Computed values

Calculations on an O vacancy with added H near the interface of amorphous HfO2 on amorphous Al2O3 (0.1 Å into the amorphous Al2O3 from interface 1) with r²SCAN (remark: one site in one model; a metastable level in HSE06; the glass itself may hold the carrier; the passivant doesn't stay bonded at the defect; its depth differs with its charge; the same calculation in HSE06 missed its lab check) yield an ε(+3/+2) − E_VBM, a-HfO2 of 4.01 eV.